First-principles data

(100)-oriented Sc4Mg3Hf surface (space group P4/mmm), terminated by 4 Sc, with Mg3Hf beneath / r²SCAN / work function φ 3.03 eV